Computed values

Task: estimate the QSGW result for AgInTe2 (I-42d).
Answer: smallest direct gap from quasiparticle self-consistent GW 1.33 eV
In the lab, it shows a smallest direct gap of 1.12 eV (300 K, absorption).

Task: estimate the QSGW result for tetragonal SnBeAg<sub>2</sub>S<sub>4</sub> (I-4, tetragonal).
Answer: smallest direct gap from quasiparticle self-consistent GW 2.72 eV